Simulation summary

Formula; Space group; Case; Functional; Remark; Result
tetragonal SrTiO3; I4/mcm; Ir on Ti's site, net spin 3 μB at charge +2 and 2 μB at charge +1; r2SCAN; "the carrier changes its orbital on the way; depends on the cell's size; may include a distortion of the host itself; such barriers missed their lab check, and real ones can be far lower"; "Marcus barrier for conduction-band electron capture by the +2 charge state 0.16 eV; Eb (Marcus), hole capture, q = +1 0.01 eV"
m-ZrO2; -; As-for-O substitution, 3-fold Zr-coordinated O site, mean distance 2.09 Å, total magnetic moment 0 μB for q = +3 and 1 μB for q = +2, metastable configuration for q = +3; HSE06; "it has rearranged away from the named sites; one charge is never the lowest (negative U); other motions may carry the capture; the host also self-traps holes; such barriers missed their lab check, and real ones can be far lower"; Eb (Marcus), hole capture, q = +2 0.34 eV
bixbyite In2O3; Ia-3; Zn on In's site next to a vacancy of In, on the In site with 6 O neighbours at a mean 2.18 Å and the In site with 6 O neighbours at a mean 2.19 Å, net spin 0 μB at charge -2 and 1 μB at charge -3, in a metastable form at charge -2; HSE06; "one charge is never the lowest (negative U); a lower electronic state was found; the pair isn't bound at some charges; one vibration describes it poorly; from an extrapolated curve; such barriers missed their lab check, and real ones can be far lower"; Marcus barrier for conduction-band electron capture by the -2 charge state 0.71 eV
hexagonal La2O3; P-3m1; Cr on La's site, net spin 3 μB at charge 0 and 4 μB at charge -1; r2SCAN; "the carrier changes its orbital on the way; one vibration describes it poorly; such barriers missed their lab check, and real ones can be far lower"; Marcus barrier for conduction-band electron capture by the 0 charge state 0.00 eV
diamond cubic Si; Fd-3m, #227; complex formed by Sb on a lattice site and Pt on a lattice site, N↑ − N↓ equivalent to 1 μB at q = 0 and 0 μB at q = -1; DD-r2SCAN; "the spin is unsure; the carrier changes its orbital on the way; such barriers missed their lab check, and real ones can be far lower"; "Marcus barrier for conduction-band electron capture by the 0 charge state 0.00 eV; Eb (Marcus), hole capture, q = -1 0.81 eV"
ZB GaAs; -; complex formed by a vacancy on the As sublattice and a N-for-As substitution, spin state with total moment 1 μB for defect charge 0 and 0 μB for defect charge -1, metastable form of the defect at charge 0; r2SCAN; "one charge is never the lowest (negative U); one vibration describes it poorly; from an extrapolated curve; such barriers missed their lab check, and real ones can be far lower"; "Marcus barrier for conduction-band electron capture by the 0 charge state 0.00 eV; classical barrier to hole trapping by the defect in charge state -1, from configuration-coordinate curves 0.00 eV; Eb (Marcus), hole capture, q = -1 0.00 eV"
β-Ga2O3; C2/m; Sb on Ga's site, on the Ga site with 6 O neighbours at a mean 2.00 Å, net spin 0 μB at charge +2 and 1 μB at charge +1; DD-r2SCAN; "one charge is never the lowest (negative U); the host also self-traps holes; from an extrapolated curve; such barriers missed their lab check, and real ones can be far lower"; Eb (Marcus), hole capture, q = +1 1.84 eV
alpha-Al2O3; -; Te-for-O substitution, N↑ − N↓ equivalent to 1 μB at q = -1 and 0 μB at q = -2; HSE06; "one charge is never the lowest (negative U); from an extrapolated curve; such barriers missed their lab check, and real ones can be far lower"; Marcus barrier for conduction-band electron capture by the -1 charge state 0.23 eV
ferroelectric orthorhombic HfO2; -; N-for-O substitution, oxygen site having 3 hafnium neighbours, mean distance 2.10 Å, excess of spin-up over spin-down worth 0 μB at charge +1 and 1 μB at charge 0; HISS; "a lower electronic state was found; the carrier changes its orbital on the way; one vibration describes it poorly; such barriers missed their lab check, and real ones can be far lower"; "Marcus barrier for conduction-band electron capture by the +1 charge state 0.10 eV; classical barrier to hole trapping by the defect in charge state 0, from configuration-coordinate curves 0.01 eV; Eb (Marcus), hole capture, q = 0 0.12 eV"
4H-SiC; P63mc; Be on Si's site next to Cl on C's site, on the hexagonal site of C and the quasi-cubic site of Si, net spin 0 μB at charge +1 and 1 μB at charge 0, in a metastable form at charge +1; HSE06; "depends on the cell's size; such barriers missed their lab check, and real ones can be far lower"; "Marcus barrier for conduction-band electron capture by the +1 charge state 0.00 eV; Eb (Marcus), hole capture, q = 0 1.78 eV"
cubic MgO; Fm-3m, #225; Ga-for-Mg substitution, N↑ − N↓ equivalent to 1 μB at q = 0 and 0 μB at q = -1; DD-r2SCAN; "one charge is never the lowest (negative U); such barriers missed their lab check, and real ones can be far lower"; Marcus barrier for conduction-band electron capture by the 0 charge state 0.02 eV
alpha-quartz SiO2; P3221, #154; complex formed by a vacancy on the O sublattice and a F-for-O substitution, spin state with total moment 1 μB for defect charge +2 and 0 μB for defect charge +1, metastable form of the defect at charge +1; r2SCAN; "one charge is never the lowest (negative U); the pair isn't bound at some charges; such barriers missed their lab check, and real ones can be far lower"; "Marcus barrier for conduction-band electron capture by the +2 charge state 1.55 eV; classical barrier to hole trapping by the defect in charge state +1, from configuration-coordinate curves 0.00 eV; Eb (Marcus), hole capture, q = +1 0.00 eV"
rutile SnO2; P42/mnm; N on O's site, net spin 2 μB at charge +3 and 1 μB at charge +2; HSE06; "it has rearranged away from the named sites; one charge is never the lowest (negative U); such barriers missed their lab check, and real ones can be far lower"; "Marcus barrier for conduction-band electron capture by the +3 charge state 0.06 eV; classical barrier to hole trapping by the defect in charge state +2, from configuration-coordinate curves 0.09 eV; Eb (Marcus), hole capture, q = +2 0.09 eV"
wurtzite GaN; -; complex formed by an interstitial Be atom and a Li-for-Ga substitution, N↑ − N↓ equivalent to 1 μB at q = +1 and 0 μB at q = 0; DD-r2SCAN; "it has rearranged away from the named sites; the same atoms are lower as another defect; from an extrapolated curve; such barriers missed their lab check, and real ones can be far lower"; "Marcus barrier for conduction-band electron capture by the +1 charge state 2.32 eV; classical barrier to hole trapping by the defect in charge state 0, from configuration-coordinate curves 0.01 eV; Eb (Marcus), hole capture, q = 0 0.01 eV"
anatase TiO2; I41/amd, #141; Co-for-Ti substitution, spin state with total moment 3 μB for defect charge +2 and 2 μB for defect charge +1, metastable form of the defect at charge +1; DD-r2SCAN; "the same atoms are lower as another defect; the spin is unsure; the carrier changes its orbital on the way; such barriers missed their lab check, and real ones can be far lower"; Marcus barrier for conduction-band electron capture by the +2 charge state 1.50 eV
2H-WSe2; -; vacancy on the W sublattice, spin state with total moment 2 μB for defect charge 0 and 3 μB for defect charge -1, metastable form of the defect at charge 0; HSE06; "the spin is unsure; the carrier changes its orbital on the way; such barriers missed their lab check, and real ones can be far lower"; "Marcus barrier for conduction-band electron capture by the 0 charge state 2.14 eV; Eb (Marcus), hole capture, q = -1 0.25 eV"
HfZrO4; Pc; S on O's site, on the O site with 2 Hf + 2 Zr neighbours at a mean 2.19 Å, net spin 1 μB at charge +5 and 0 μB at charge +4, in a metastable form at charge +4; HISS; "it has rearranged away from the named sites; one charge is never the lowest (negative U); an unsure charge correction; one vibration describes it poorly; a lower structure may be missing; such barriers missed their lab check, and real ones can be far lower"; Marcus barrier for conduction-band electron capture by the +5 charge state 1.01 eV
tetragonal GeO2; -; Y-for-Ge substitution, N↑ − N↓ equivalent to 1 μB at q = 0 and 0 μB at q = -1; HISS; "from an extrapolated curve; such barriers missed their lab check, and real ones can be far lower"; "Marcus barrier for conduction-band electron capture by the 0 charge state 1.14 eV; classical barrier to hole trapping by the defect in charge state -1, from configuration-coordinate curves 0.05 eV; Eb (Marcus), hole capture, q = -1 0.05 eV"
cubic BAs; F-43m; Sb on B's site, net spin 1 μB at charge +1 and 0 μB at charge 0; HISS; "other motions may carry the capture; such barriers missed their lab check, and real ones can be far lower"; Marcus barrier for conduction-band electron capture by the +1 charge state 0.08 eV
wurtzite AlN; -; complex formed by a vacancy on the Al sublattice and a S-for-N substitution, spin state with total moment 2 μB for defect charge 0 and 1 μB for defect charge -1, metastable form of the defect at charge -1; HISS; such barriers missed their lab check, and real ones can be far lower; Eb (Marcus), hole capture, q = -1 0.81 eV
zircon-type ZrSiO4; -; vacancy on the Si sublattice, N↑ − N↓ equivalent to 2 μB at q = 0 and 1 μB at q = -1; r2SCAN; "the same atoms are lower as another defect; such barriers missed their lab check, and real ones can be far lower"; "Marcus barrier for conduction-band electron capture by the 0 charge state 1.37 eV; classical barrier to hole trapping by the defect in charge state -1, from configuration-coordinate curves 0.09 eV; Eb (Marcus), hole capture, q = -1 0.02 eV"
rhombohedral AlLaO3; R-3c, #167; vacancy on the Al sublattice, N↑ − N↓ equivalent to 1 μB at q = -2 and 0 μB at q = -3; HISS; "one charge is never the lowest (negative U); from an extrapolated curve; such barriers missed their lab check, and real ones can be far lower"; "Marcus barrier for conduction-band electron capture by the -2 charge state 1.95 eV; classical barrier to hole trapping by the defect in charge state -3, from configuration-coordinate curves 0.00 eV; Eb (Marcus), hole capture, q = -3 0.00 eV"
Si2N2O; Cmc21; Co on Si's site, net spin 6 μB at charge +1 and 5 μB at charge 0; DD-r2SCAN; such barriers missed their lab check, and real ones can be far lower; Eb (Marcus), hole capture, q = 0 0.03 eV
cubic AlAs; -; Al-on-As antisite, N↑ − N↓ equivalent to 2 μB at q = 0 and 1 μB at q = -1; r2SCAN; such barriers missed their lab check, and real ones can be far lower; "Marcus barrier for conduction-band electron capture by the 0 charge state 0.34 eV; Eb (Marcus), hole capture, q = -1 0.50 eV"
cubic BN; F-43m, #216; interstitial B, spin state with total moment 0 μB for defect charge +1 and 1 μB for defect charge 0, metastable form of the defect at charge 0; DD-r2SCAN; "other motions may carry the capture; such barriers missed their lab check, and real ones can be far lower"; Marcus barrier for conduction-band electron capture by the +1 charge state 0.36 eV
monoclinic ZnGaInO4; P2/m, #10; complex formed by a vacancy on the Ga sublattice and a Zn-on-Ga antisite, cation-ordered structure, total magnetic moment 4 μB for q = +2 and 3 μB for q = +1; HISS; "the same atoms are lower as another defect; the carrier changes its orbital on the way; such barriers missed their lab check, and real ones can be far lower"; "Marcus barrier for conduction-band electron capture by the +2 charge state 0.86 eV; Eb (Marcus), hole capture, q = +1 0.07 eV"